* Rh2Y5O12 (space group C2/m): SevenNet-0 (machine-learned potential) formation energy -2.63 eV/atom